Relaxed structures from a DFT study of S on Si's site next to interstitial N in Si (Fd-3m)

They can include metastable forms and reference structures, such as a clean host or a free molecule. Learned potentials proposed many of the starting structures, and made any amorphous part.

A periodic cell (NSSi255, charge +1), relaxed in HSE06:
257
Lattice="-10.8781 10.8781 10.8781 10.8781 -10.8781 10.8781 10.8781 10.8781 -10.8781" pbc="T T T"
Si 9.519 9.525 -9.513
Si 10.886 8.167 -8.159
Si 9.527 6.808 -6.799
Si 8.154 8.159 -5.445
Si 5.439 10.883 -5.437
Si 14.962 4.086 -4.078
Si 6.793 6.797 -4.089
Si 12.242 6.797 -4.092
Si 9.516 9.523 -4.092
Si 6.805 12.243 -4.078
Si 4.076 14.957 -4.071
Si 16.314 2.722 -2.717
Si 8.153 5.434 -2.736
Si 13.601 5.452 -2.721
Si 5.425 8.157 -2.741
Si 10.876 8.157 -2.743
Si 2.72 10.876 -2.72
Si 8.171 10.882 -2.721
Si 5.441 13.595 -2.717
Si 2.729 16.29 -2.673
Si 4.076 1.357 -1.359
Si 9.508 1.371 -1.365
Si 14.954 1.36 -1.359
Si 6.801 4.082 -1.363
Si 12.24 4.061 -1.391
Si 4.09 6.789 -1.365
Si 9.516 6.797 -1.388
Si 1.363 9.513 -1.359
Si 6.779 9.522 -1.391
Si 4.079 12.235 -1.359
Si 1.361 14.936 -1.328
Si 1.353 20.39 -1.347
Si 10.876 5.416 -0.054
Si 8.135 8.158 -0.054
Si 0.001 0.006 0.008
Si 5.443 0.007 0.002
Si 10.868 0.005 -0.007
Si 16.301 0.006 0.018
Si 2.726 2.724 0.002
Si 8.166 2.741 0.007
Si 13.59 2.72 -0.005
Si 5.46 5.447 0.007
Si 16.307 5.443 0.002
Si 2.724 8.149 -0.007
Si 0.007 10.854 0.021
Si 5.438 10.871 -0.005
Si 2.725 13.582 0.019
Si 8.162 13.588 0.002
Si 0.005 16.315 0.013
Si 12.318 6.756 1.213
Si 9.475 9.599 1.213
Si 4.088 -1.357 1.362
Si 14.943 -1.355 1.373
Si 1.362 1.369 1.362
Si 6.806 1.373 1.359
Si 12.23 1.363 1.357
Si 17.671 1.367 1.364
Si 4.092 4.087 1.359
Si 9.532 4.107 1.373
Si 14.939 4.083 1.363
Si 1.363 6.793 1.353
Si 6.826 6.813 1.373
Si -1.357 9.502 1.369
Si 4.082 9.511 1.357
Si 1.364 12.224 1.373
Si 6.802 12.22 1.363
Si -1.351 14.958 1.37
Si 4.086 14.952 1.364
Si 1.366 17.678 1.366
Si 11.116 8.397 2.286
Si 10.867 -2.714 2.72
Si 16.311 -2.713 2.724
Si 2.732 0.013 2.718
Si 8.16 0.005 2.715
Si 13.587 0.007 2.727
Si 19.032 0.006 2.72
Si -0.006 2.731 2.717
Si 5.464 2.746 2.725
Si 10.876 2.722 2.72
Si 16.308 2.726 2.719
Si 2.724 5.441 2.715
Si 13.573 5.446 2.719
Si 0.004 8.148 2.72
Si 5.441 8.157 2.72
Si -2.711 10.873 2.722
Si 2.726 10.868 2.727
Si 8.165 10.854 2.719
Si 0.005 13.592 2.724
Si 5.445 13.589 2.719
Si -2.709 16.329 2.719
Si 2.725 16.314 2.72
Si 8.225 5.506 2.76
N 10.611 7.892 3.863
Si 14.952 -4.074 4.081
Si 6.805 -1.359 4.072
Si 12.227 -1.356 4.079
Si 17.674 -1.354 4.08
Si 1.369 -1.35 4.074
Si -1.362 1.367 4.074
Si 4.096 1.377 4.073
Si 9.517 1.362 4.08
Si 14.953 1.366 4.084
Si 1.36 4.086 4.072
Si 6.833 4.114 4.088
Si 12.213 4.084 4.094
Si 17.667 4.084 4.078
Si -1.363 6.804 4.078
Si 4.081 6.798 4.08
Si 14.932 6.793 4.083
Si -4.07 9.518 4.083
Si 1.362 9.509 4.079
Si 6.803 9.494 4.094
Si -1.355 12.233 4.081
Si 4.085 12.234 4.084
Si 9.511 12.213 4.083
Si 6.803 14.948 4.078
Si -4.062 14.975 4.084
Si 1.365 14.955 4.08
Si 11.818 9.099 4.296
Si 9.459 6.741 4.385
Si 10.874 -5.438 5.448
Si 2.722 -2.721 5.428
Si 8.168 -2.718 5.429
Si 13.586 -2.717 5.435
Si -0.002 0.003 5.428
Si 5.443 0.001 5.427
Si 10.876 0.004 5.442
Si -2.723 2.725 5.433
Si 2.72 2.724 5.427
Si 8.156 2.712 5.447
Si 13.594 2.727 5.441
Si 0.001 5.449 5.429
Si 5.431 5.438 5.447
Si 16.309 5.439 5.439
Si -2.719 8.155 5.448
Si 2.722 8.157 5.442
Si 0.002 10.868 5.435
Si 5.446 10.875 5.441
Si -2.723 13.59 5.432
Si 2.724 13.598 5.441
Si 8.158 13.59 5.439
Si 0 16.313 5.433
Si 13.569 8.091 5.478
Si 10.81 10.85 5.478
Si 10.856 5.322 5.574
Si 8.041 8.137 5.574
Si 6.817 -4.085 6.779
Si 12.24 -4.081 6.803
Si 4.087 -1.361 6.778
Si 9.522 -1.363 6.798
Si 14.948 -1.358 6.788
Si 1.358 1.368 6.778
Si 6.796 1.352 6.794
Si 12.238 1.359 6.803
Si -1.366 4.099 6.779
Si 4.071 4.078 6.794
Si -4.088 6.799 6.799
Si 1.356 6.803 6.798
Si -1.362 9.521 6.803
Si 4.078 9.519 6.803
Si -4.105 12.239 6.779
Si 1.361 12.229 6.788
Si 6.798 12.235 6.807
Si -1.362 14.952 6.789
Si 9.492 3.994 6.893
Si 12.226 6.741 6.865
Si 6.713 6.773 6.893
Si 9.46 9.507 6.865
Si 13.6 -5.454 8.15
Si 5.467 -2.713 8.122
Si 2.73 0.011 8.125
Si 0.006 2.748 8.122
Si 5.449 2.73 8.146
Si -2.735 10.882 8.15
Si -0.002 13.585 8.137
Si 8.158 -5.443 8.158
Si 10.877 -2.721 8.162
Si 8.165 0.002 8.157
Si 10.887 2.671 8.213
Si -2.724 5.439 8.158
Si 2.721 5.446 8.157
Si 8.146 5.427 8.192
Si 10.867 8.148 8.182
Si -5.451 8.161 8.151
Si -0.003 8.159 8.162
Si 5.39 8.168 8.213
Si -8.168 10.87 8.169
Si 2.717 10.879 8.158
Si 8.131 10.888 8.205
Si -5.443 13.594 8.159
Si 9.517 -9.511 9.532
Si 6.795 -6.796 9.522
Si 12.239 -6.807 9.513
Si 4.127 -4.06 9.485
Si 9.516 -4.084 9.518
Si 6.81 -1.367 9.506
Si 1.37 -1.349 9.469
Si 9.524 1.325 9.55
Si -1.341 1.408 9.485
Si 4.087 1.368 9.488
Si -4.077 4.076 9.522
Si 1.352 4.091 9.506
Si 6.791 4.072 9.539
Si -6.792 6.798 9.532
Si -1.365 6.798 9.518
Si 4.044 6.805 9.55
Si 9.51 6.791 9.541
Si -4.088 9.52 9.513
Si 1.353 9.523 9.519
Si 6.777 9.52 9.55
Si 2.758 -2.684 10.815
Si 0.035 0.039 10.815
Si 5.471 0.039 10.847
Si 2.758 2.752 10.847
Si 8.155 -8.149 10.886
Si 10.877 -5.443 10.874
Si 8.156 -2.721 10.88
Si 8.177 2.722 10.881
Si -5.43 5.436 10.886
Si -0.002 5.437 10.88
Si 5.441 5.458 10.881
Si -8.153 8.16 10.886
Si -2.724 8.159 10.874
Si 2.695 8.166 10.899
Si 8.156 8.164 10.891
Si 9.506 -6.782 12.241
Si 6.77 -4.057 12.234
Si 4.119 -1.311 12.199
Si 1.408 1.4 12.199
Si 6.828 1.365 12.234
Si -1.338 4.051 12.234
Si 4.084 4.109 12.234
Si -4.063 6.787 12.241
Si 1.343 6.802 12.247
Si 6.798 6.808 12.248
Si -1.366 9.522 12.231
S 2.861 0.142 13.497
Si 8.138 -5.419 13.601
Si 5.409 -2.694 13.626
Si 0.025 2.69 13.626
Si 5.483 2.764 13.558
Si -2.7 5.419 13.601
Si 2.713 5.448 13.6
Si -5.428 8.153 13.595
Si 4.138 1.419 14.909
Si 1.359 4.089 14.961
Si -6.792 6.797 14.953
Si -1.355 6.796 14.956
Si 5.408 -0.027 16.294
Si 2.692 2.689 16.294
Si -5.434 5.436 16.311
Si 5.431 5.436 16.31
Si 4.039 -1.372 17.669
Si 1.347 1.321 17.67
Si -1.36 4.071 17.677
Si 4.08 4.054 17.657
Si 0.001 2.708 19.029

A periodic cell (NSSi255, charge +1), relaxed in DD-r2SCAN (8.5% exact exchange):
257
Lattice="-10.8755 10.8755 10.8755 10.8755 -10.8755 10.8755 10.8755 10.8755 -10.8755" pbc="T T T"
Si 9.515 9.522 -9.509
Si 10.882 8.164 -8.156
Si 9.524 6.806 -6.796
Si 8.151 8.157 -5.443
Si 5.436 10.88 -5.435
Si 14.957 4.084 -4.077
Si 6.79 6.795 -4.087
Si 12.237 6.795 -4.09
Si 9.513 9.52 -4.09
Si 6.801 12.239 -4.077
Si 4.073 14.953 -4.069
Si 16.309 2.721 -2.716
Si 8.15 5.432 -2.735
Si 13.596 5.449 -2.72
Si 5.423 8.154 -2.739
Si 10.872 8.154 -2.741
Si 2.718 10.873 -2.718
Si 8.167 10.879 -2.72
Si 5.439 13.591 -2.716
Si 2.727 16.286 -2.672
Si 4.074 1.356 -1.358
Si 9.505 1.37 -1.364
Si 14.949 1.359 -1.357
Si 6.798 4.081 -1.362
Si 12.236 4.059 -1.39
Si 17.667 4.08 -1.355
Si 4.087 6.787 -1.364
Si 9.512 6.795 -1.387
Si 1.362 9.51 -1.358
Si 6.777 9.518 -1.39
Si 4.077 12.232 -1.357
Si 6.798 14.95 -1.355
Si 1.359 14.931 -1.327
Si 1.351 20.385 -1.346
Si 10.873 5.414 -0.054
Si 8.132 8.155 -0.054
Si 0 0.005 0.009
Si 5.44 0.006 0.003
Si 10.864 0.005 -0.006
Si 16.296 0.006 0.019
Si 2.724 2.723 0.003
Si 8.163 2.739 0.008
Si 13.586 2.718 -0.004
Si 5.457 5.445 0.008
Si 16.302 5.441 0.003
Si 2.722 8.147 -0.006
Si 0.006 10.851 0.022
Si 5.436 10.868 -0.004
Si 2.723 13.578 0.019
Si 8.158 13.584 0.003
Si 0.003 16.31 0.014
Si 12.312 6.755 1.214
Si 9.472 9.594 1.214
Si 4.086 -1.357 1.363
Si 14.938 -1.355 1.373
Si 1.36 1.368 1.363
Si 6.803 1.372 1.36
Si 12.226 1.362 1.358
Si 17.665 1.366 1.365
Si 4.09 4.085 1.36
Si 9.528 4.105 1.373
Si 14.934 4.082 1.363
Si 1.361 6.791 1.354
Si 6.823 6.811 1.373
Si -1.358 9.499 1.369
Si 4.08 9.508 1.358
Si 1.362 12.221 1.373
Si 6.799 12.216 1.364
Si 4.084 14.947 1.365
Si -1.352 14.953 1.371
Si 1.364 17.673 1.366
Si 11.11 8.392 2.288
Si 10.863 -2.715 2.72
Si 16.306 -2.714 2.725
Si 2.73 0.012 2.719
Si 8.156 0.005 2.716
Si 13.583 0.006 2.727
Si 19.027 0.005 2.72
Si -0.007 2.729 2.717
Si 5.462 2.744 2.725
Si 10.871 2.721 2.721
Si 16.302 2.725 2.719
Si 2.722 5.439 2.716
Si 13.567 5.445 2.719
Si 0.003 8.145 2.72
Si 5.439 8.154 2.721
Si 8.162 10.85 2.719
Si -2.712 10.869 2.722
Si 2.724 10.865 2.727
Si 0.004 13.588 2.725
Si 5.443 13.585 2.719
Si -2.709 16.324 2.719
Si 2.723 16.309 2.72
Si 8.222 5.505 2.759
N 10.607 7.889 3.865
Si 14.947 -4.074 4.081
Si 1.367 -1.35 4.074
Si 6.802 -1.36 4.072
Si 12.223 -1.357 4.078
Si 17.668 -1.354 4.079
Si -1.364 1.366 4.074
Si 4.093 1.376 4.073
Si 9.513 1.361 4.08
Si 14.948 1.365 4.084
Si 1.358 4.085 4.072
Si 6.83 4.112 4.087
Si 12.208 4.083 4.094
Si 17.662 4.082 4.078
Si -1.365 6.802 4.078
Si 4.078 6.796 4.08
Si 14.927 6.791 4.083
Si -4.071 9.515 4.083
Si 1.361 9.506 4.079
Si 6.801 9.49 4.094
Si -1.356 12.229 4.081
Si 4.082 12.23 4.084
Si 9.508 12.209 4.083
Si 6.8 14.944 4.078
Si -4.061 14.972 4.084
Si 1.363 14.95 4.079
Si 11.813 9.096 4.297
Si 9.455 6.738 4.384
Si 10.871 -5.437 5.448
Si 2.72 -2.721 5.428
Si 8.164 -2.718 5.429
Si 13.582 -2.717 5.435
Si -0.003 0.003 5.428
Si 5.44 0 5.427
Si 10.872 0.003 5.442
Si -2.724 2.724 5.432
Si 2.718 2.723 5.427
Si 8.153 2.711 5.446
Si 13.589 2.726 5.44
Si -0.001 5.447 5.429
Si 5.428 5.435 5.446
Si 16.303 5.437 5.439
Si -2.72 8.153 5.448
Si 2.721 8.154 5.442
Si 0.001 10.864 5.435
Si 5.444 10.871 5.44
Si -2.723 13.586 5.432
Si 2.722 13.594 5.441
Si 8.155 13.586 5.439
Si -0.001 16.309 5.432
Si 13.564 8.09 5.477
Si 10.808 10.847 5.477
Si 10.852 5.32 5.574
Si 8.038 8.134 5.574
Si 6.814 -4.085 6.779
Si 12.236 -4.081 6.802
Si 4.085 -1.361 6.777
Si 9.518 -1.363 6.797
Si 14.943 -1.358 6.788
Si 1.357 1.367 6.777
Si 6.794 1.351 6.794
Si 12.234 1.358 6.802
Si -1.367 4.097 6.779
Si 4.069 4.076 6.794
Si -4.089 6.797 6.799
Si 1.355 6.801 6.797
Si -1.363 9.518 6.802
Si 4.076 9.516 6.802
Si -4.104 12.235 6.779
Si 1.359 12.225 6.788
Si 6.795 12.231 6.806
Si -1.363 14.948 6.788
Si 9.488 3.993 6.892
Si 12.222 6.739 6.864
Si 6.71 6.771 6.892
Si 9.457 9.504 6.864
Si 13.596 -5.453 8.149
Si 5.464 -2.714 8.122
Si 2.728 0.011 8.124
Si 0.004 2.747 8.122
Si 5.446 2.728 8.145
Si -5.451 8.158 8.15
Si -2.735 10.878 8.149
Si -0.004 13.581 8.136
Si 8.155 -5.442 8.157
Si 10.874 -2.722 8.16
Si 8.162 0.001 8.156
Si 10.882 2.67 8.212
Si -2.725 5.437 8.157
Si 2.719 5.445 8.156
Si 8.142 5.424 8.191
Si 10.863 8.145 8.182
Si -0.004 8.156 8.161
Si 5.388 8.164 8.212
Si -8.167 10.866 8.168
Si 2.715 10.876 8.157
Si 8.128 10.885 8.204
Si -5.443 13.59 8.158
Si 9.513 -9.51 9.531
Si 12.234 -6.806 9.512
Si 4.124 -4.06 9.484
Si 9.513 -4.083 9.516
Si 6.808 -1.368 9.504
Si 1.369 -1.349 9.467
Si 9.52 1.325 9.549
Si -1.342 1.406 9.484
Si 4.085 1.367 9.488
Si 1.35 4.09 9.504
Si 6.788 4.07 9.539
Si -6.792 6.795 9.531
Si -1.366 6.795 9.517
Si 4.042 6.803 9.549
Si 9.506 6.789 9.539
Si -4.089 9.517 9.512
Si 1.352 9.519 9.518
Si 6.774 9.517 9.549
Si 2.755 -2.685 10.813
Si 0.033 0.038 10.813
Si 5.469 0.037 10.845
Si 2.754 2.751 10.845
Si 8.152 -8.148 10.884
Si 10.874 -5.443 10.872
Si 8.153 -2.721 10.878
Si 8.173 2.72 10.879
Si -5.43 5.434 10.884
Si -0.004 5.436 10.878
Si 5.438 5.455 10.879
Si -8.153 8.158 10.884
Si -2.725 8.156 10.872
Si 2.693 8.163 10.897
Si 8.152 8.161 10.889
Si 9.502 -6.781 12.239
Si 6.767 -4.057 12.232
Si 4.118 -1.314 12.195
Si 1.403 1.401 12.195
Si 6.824 1.363 12.233
Si -1.34 4.049 12.232
Si 4.081 4.107 12.233
Si -4.064 6.785 12.239
Si 1.341 6.799 12.245
Si 6.795 6.805 12.246
Si -1.367 9.519 12.229
S 2.862 0.144 13.494
Si 8.135 -5.419 13.599
Si 5.406 -2.695 13.624
Si 0.023 2.689 13.624
Si 5.481 2.763 13.558
Si -2.701 5.418 13.599
Si 2.711 5.446 13.597
Si -5.429 8.15 13.593
Si 4.138 1.42 14.91
Si -6.792 6.794 14.95
Si 1.357 4.087 14.958
Si -1.356 6.793 14.953
Si 5.406 -0.027 16.291
Si 2.691 2.689 16.291
Si -5.434 5.434 16.308
Si 5.429 5.435 16.307
Si 4.037 -1.372 17.666
Si 1.346 1.32 17.666
Si -1.361 4.069 17.674
Si 4.078 4.054 17.655
Si 0 2.707 19.025

A periodic cell (NSSi255, charge +1), relaxed in r2SCAN:
257
Lattice="-10.8885 10.8885 10.8885 10.8885 -10.8885 10.8885 10.8885 10.8885 -10.8885" pbc="T T T"
Si 9.526 9.533 -9.521
Si 10.895 8.174 -8.166
Si 9.535 6.814 -6.804
Si 8.161 8.166 -5.45
Si 5.442 10.893 -5.441
Si 14.975 4.088 -4.081
Si 6.798 6.803 -4.092
Si 12.252 6.803 -4.095
Si 9.524 9.531 -4.095
Si 6.809 12.254 -4.081
Si 4.078 14.971 -4.074
Si 16.329 2.724 -2.719
Si 8.16 5.439 -2.738
Si 13.613 5.456 -2.724
Si 5.429 8.164 -2.743
Si 10.885 8.164 -2.745
Si 2.721 10.886 -2.722
Si 8.176 10.892 -2.724
Si 5.445 13.608 -2.719
Si 2.73 16.305 -2.675
Si 4.079 1.358 -1.359
Si 9.516 1.371 -1.366
Si 14.967 1.361 -1.359
Si 6.807 4.086 -1.363
Si 12.251 4.064 -1.392
Si 17.689 4.085 -1.357
Si 4.092 6.795 -1.366
Si 9.524 6.803 -1.388
Si 1.363 9.521 -1.359
Si 6.785 9.53 -1.392
Si 4.082 12.246 -1.359
Si 6.806 14.968 -1.357
Si 1.361 14.949 -1.328
Si 1.353 20.409 -1.347
Si 10.885 5.42 -0.054
Si 8.141 8.164 -0.054
Si 0 0.005 0.009
Si 5.447 0.006 0.003
Si 10.877 0.005 -0.006
Si 16.316 0.006 0.019
Si 2.727 2.726 0.003
Si 8.173 2.742 0.008
Si 13.602 2.721 -0.004
Si 16.321 5.447 0.003
Si 5.463 5.452 0.008
Si 2.726 8.157 -0.006
Si 0.006 10.864 0.022
Si 5.442 10.881 -0.004
Si 2.727 13.595 0.019
Si 8.168 13.6 0.003
Si 0.003 16.33 0.014
Si 12.327 6.762 1.215
Si 9.483 9.606 1.215
Si 4.091 -1.359 1.364
Si 14.956 -1.357 1.375
Si 1.362 1.37 1.364
Si 6.811 1.374 1.361
Si 12.24 1.364 1.359
Si 17.686 1.368 1.366
Si 4.095 4.09 1.361
Si 9.54 4.11 1.375
Si 14.952 4.087 1.365
Si 1.363 6.799 1.355
Si 6.831 6.819 1.375
Si -1.36 9.51 1.371
Si 4.085 9.519 1.359
Si 1.364 12.235 1.375
Si 6.808 12.231 1.365
Si -1.354 14.971 1.372
Si 4.089 14.965 1.366
Si 1.366 17.694 1.368
Si 11.124 8.403 2.288
Si 10.876 -2.718 2.724
Si 16.325 -2.717 2.728
Si 2.733 0.012 2.722
Si 8.166 0.005 2.719
Si 13.599 0.007 2.73
Si 19.049 0.005 2.724
Si -0.007 2.733 2.721
Si 5.468 2.747 2.729
Si 10.884 2.724 2.724
Si 16.322 2.728 2.722
Si 2.726 5.445 2.719
Si 13.584 5.451 2.723
Si 0.003 8.155 2.724
Si 5.445 8.163 2.724
Si -2.715 10.882 2.725
Si 2.727 10.878 2.73
Si 8.172 10.863 2.723
Si 0.004 13.604 2.728
Si 5.449 13.601 2.723
Si -2.712 16.344 2.722
Si 2.726 16.328 2.724
Si 8.232 5.511 2.763
N 10.619 7.898 3.868
Si 14.965 -4.079 4.086
Si 1.369 -1.352 4.079
Si 6.81 -1.361 4.077
Si 12.238 -1.359 4.083
Si 17.689 -1.356 4.084
Si -1.365 1.367 4.079
Si 4.098 1.377 4.078
Si 9.525 1.362 4.085
Si 14.966 1.367 4.088
Si 1.36 4.089 4.077
Si 6.838 4.117 4.093
Si 12.222 4.088 4.099
Si 17.683 4.087 4.082
Si -1.366 6.81 4.083
Si 4.083 6.804 4.085
Si 14.945 6.799 4.088
Si -4.076 9.526 4.088
Si 1.362 9.517 4.083
Si 6.809 9.501 4.099
Si -1.358 12.244 4.086
Si 4.087 12.245 4.089
Si 9.52 12.224 4.088
Si -4.066 14.99 4.089
Si 1.365 14.968 4.084
Si 6.808 14.962 4.083
Si 11.829 9.108 4.303
Si 9.465 6.744 4.39
Si 2.724 -2.724 5.434
Si 8.174 -2.722 5.436
Si 13.598 -2.72 5.441
Si -0.003 0.003 5.434
Si 5.447 0 5.433
Si 10.885 0.003 5.448
Si -2.727 2.728 5.439
Si 2.721 2.726 5.433
Si 13.605 2.729 5.447
Si 16.323 5.444 5.445
Si -0.001 5.453 5.436
Si 2.724 8.164 5.448
Si 0.001 10.877 5.441
Si 5.45 10.884 5.447
Si -2.726 13.603 5.438
Si 2.725 13.61 5.447
Si 8.165 13.602 5.445
Si -0.001 16.328 5.439
Si 10.884 -5.444 5.454
Si 8.163 2.714 5.453
Si 5.435 5.442 5.453
Si 13.581 8.1 5.484
Si -2.723 8.163 5.454
Si 10.821 10.86 5.484
Si 10.865 5.326 5.58
Si 8.047 8.144 5.58
Si 6.822 -4.089 6.787
Si 12.25 -4.086 6.81
Si 4.09 -1.362 6.786
Si 9.53 -1.365 6.805
Si 14.961 -1.36 6.796
Si 1.358 1.369 6.786
Si 6.802 1.353 6.802
Si 12.248 1.36 6.81
Si -1.368 4.101 6.787
Si 4.074 4.081 6.802
Si -4.094 6.805 6.807
Si 1.356 6.809 6.805
Si -1.365 9.529 6.81
Si 4.08 9.527 6.81
Si 1.361 12.24 6.796
Si 6.803 12.246 6.814
Si -4.109 12.25 6.788
Si -1.365 14.965 6.796
Si 9.5 3.997 6.9
Si 12.237 6.748 6.872
Si 6.718 6.779 6.9
Si 9.469 9.516 6.872
Si 5.471 -2.717 8.131
Si 2.732 0.011 8.134
Si 0.004 2.75 8.131
Si -0.004 13.597 8.146
Si 13.612 -5.459 8.159
Si 8.165 -5.449 8.167
Si 10.887 -2.725 8.17
Si 8.172 0.001 8.166
Si 5.452 2.731 8.155
Si 10.895 2.673 8.222
Si -2.728 5.444 8.167
Si 8.152 5.431 8.201
Si 2.722 5.451 8.166
Si -5.458 8.168 8.16
Si -0.004 8.166 8.17
Si 5.394 8.174 8.222
Si 10.876 8.155 8.192
Si -8.177 10.879 8.177
Si -2.738 10.891 8.159
Si 2.718 10.889 8.167
Si 8.138 10.898 8.213
Si -5.449 13.607 8.168
Si 9.525 -9.521 9.542
Si 12.249 -6.814 9.523
Si 4.129 -4.065 9.495
Si 9.524 -4.088 9.528
Si 1.37 -1.35 9.479
Si 6.816 -1.369 9.515
Si -1.344 1.408 9.495
Si 4.089 1.368 9.499
Si 1.352 4.095 9.515
Si 6.796 4.075 9.55
Si -6.8 6.804 9.542
Si -1.367 6.803 9.528
Si -4.094 9.528 9.523
Si 1.353 9.531 9.529
Si 9.532 1.326 9.56
Si 4.047 6.811 9.56
Si 9.518 6.797 9.551
Si 6.782 9.529 9.56
Si 2.759 -2.688 10.826
Si 0.033 0.038 10.826
Si 8.162 -8.158 10.897
Si 10.887 -5.449 10.885
Si 8.163 -2.724 10.891
Si 5.475 0.036 10.858
Si 8.182 2.723 10.893
Si 2.757 2.754 10.858
Si -5.437 5.441 10.897
Si -0.004 5.442 10.891
Si 5.444 5.461 10.893
Si -8.162 8.167 10.897
Si -2.728 8.166 10.885
Si 2.697 8.173 10.91
Si 8.162 8.171 10.902
Si 6.775 -4.062 12.246
Si 4.124 -1.317 12.209
Si 1.404 1.403 12.209
Si 6.832 1.365 12.248
Si -1.342 4.054 12.246
Si 4.086 4.111 12.248
Si -1.369 9.53 12.244
Si 9.514 -6.79 12.253
Si -4.069 6.793 12.253
Si 1.343 6.807 12.259
Si 6.803 6.813 12.261
S 2.862 0.142 13.515
Si 8.145 -5.426 13.615
Si 5.413 -2.698 13.64
Si 0.023 2.692 13.64
Si 5.487 2.766 13.574
Si -2.705 5.424 13.616
Si 2.715 5.452 13.614
Si -5.435 8.16 13.609
Si 4.144 1.423 14.929
Si 1.359 4.092 14.976
Si -6.8 6.802 14.968
Si -1.358 6.801 14.971
Si 5.413 -0.026 16.311
Si 2.695 2.692 16.311
Si -5.44 5.441 16.327
Si 5.435 5.441 16.327
Si 4.042 -1.373 17.687
Si 1.348 1.322 17.687
Si -1.363 4.074 17.695
Si 4.083 4.059 17.676
Si 0 2.71 19.048
